With r2SCAN meta-GGA, we obtain for hexagonal Be2MoN3 (space group P63/mmc, hexagonal) a density of 5.03 g/cc, an atomization energy per atom of 5.40 eV per atom and a density of states at the Fermi level of 0.31 per eV per atom.